At the derived from AMSET without the carriers' screening of phonons (r2SCAN's bands fitted to HSE06's, with spin-orbit coupling), and from the phonons' Boltzmann equation (r2SCAN+rVV10) level, Cd5Mg3Se16 (R-3) (temperature: 600, bands: hse06, carriers: holes, doping: 19) shows a peak p-type ZT at 600 K with the lattice thermal conductivity scaled from 300 K of 0.83.